DFT results

Task: estimate the r2SCAN+rVV10 result for mercurous fluoride (I4/mmm, tetragonal).
Answer: hole effective mass m_h* harmonically averaged over directions 3.338 mₑ